First-principles data

* NbRbTe<sub>2</sub> (P6<sub>3</sub>/mmc): DFT-HSE06 calculated least direct gap 0.91 eV, calculated band gap with spin-orbit coupling 0.78 eV
* Al<sub>3</sub>WSc<sub>2</sub> (Cmcm), (1 1 2) surface: DFT-r2SCAN surface energy 1.80 J/m2
* Hf<sub>6</sub>BaN<sub>8</sub> (P2/m): r²SCAN+rVV10 volume 14.0 Å³/atom
* ZrTe<sub>2</sub> (P-31c): r²SCAN+D4 barrier to sliding 0.22 meV/Å², barrier to sliding, at the harder gap if there are two 0.22 meV/Å²
* Nb<sub>3</sub>Pb<sub>2</sub>AgO<sub>10</sub> (Cm): HSEsol calculated band gap with spin-orbit coupling 1.01 eV, density 7.31 g/cm³
* NiB (P42/nmc): DFT-r2SCAN bulk modulus 277 GPa
* Al<sub>2</sub>ScAsTe<sub>3</sub> (P3m1), (11-20) surface: r²SCAN+rVV10 ionization potential 5.09 eV
* TiSr<sub>2</sub>GeO<sub>6</sub> (P4/mmm): DFT-r2SCAN binding energy of a hydrogen-like donor 43.26 meV, orbital radius of a hydrogen-like donor 3.3 Å, static permittivity that screens a point charge 51.0
* Au<sub>2</sub>Rh<sub>3</sub>Th (P-3m1): DFT-r2SCAN bulk modulus 170 GPa
* Hf<sub>3</sub>SiC<sub>2</sub> (P6<sub>3</sub>/mmc): DFT-r2SCAN bulk modulus 190 GPa
* RuBi<sub>3</sub>Ag<sub>20</sub>F<sub>32</sub> (I-4), (1 0 0) surface: DFT-r2SCAN ionization potential 5.79 eV
* Ta8Nb4N11 (R-3m), (0001) surface: DFT-r2SCAN surface energy 2.78 J/m2
* Ni2Mo3O11 (P-1): r²SCANh volume 12.2 Å³/atom
* Al<sub>8</sub>Li<sub>3</sub>FrSb<sub>4</sub>Te<sub>8</sub> (I-4m2): r²SCAN+D4 density 4.43 g/cm³, energy above competing phases 27 meV/atom
* InGa2AsSe3 (Pmm2): r²SCAN+rVV10 formation energy -0.57 eV/atom
* ZnCuAgSiS<sub>4</sub> (Pc), (0 1 0) surface, sites: 1: RPA, on RPBE's structures adsorption energy of CO in the RPA -0.35 eV